Task: estimate the r²SCAN result for Al substituting for Ru at the Σ5 (310)[001] symmetric tilt grain boundary in CsCl-type RuAl (one antisite atom per 0.84 nm²) (remark: not checked against measurements).
Answer: minimum segregation energy over all sites, relative to a substitutional site in bulk RuAl (negative if bound) -0.97 eV